| Formula | Symmetry | Method | E_f [eV atom⁻¹] | experiment |
|---|---|---|---|---|
| SnBi₂Te₄ | R3̄m, #166 | optB86b-vdW | -0.25 | formation enthalpy = -170.5 kJ/mol (298 K, EMF) |
| ScYSrTe₄ | Pnma, #62 | r2SCAN | -1.70 | - |
| Pb₂Rh | I4/mcm, #140 | r2SCAN | -0.11 | - |
| rubidium tetrafluoroaluminate (RbAlF₄) | P6̄2m, #189 | r2SCAN+rVV10 | -3.70 | - |
| indium sulphide (In₂S₃) | R3̄c, #167 | r2SCAN+rVV10 | -0.76 | In2S3 (SOL-A): formation enthalpy = -85 kcal/mol, or -0.737 eV/atom (298 K) |
| Al₃IrSc₃Ge₂ | P6̄2m, #189 | r2SCAN | -0.96 | - |
| Ti₃RhS₆ | R3̄, #148 | r2SCAN | -1.40 | - |
| tin sesquioxide (Sn₂O₃) | P2₁/c, #14 | vdW-DF3-opt2 | -1.66 | - |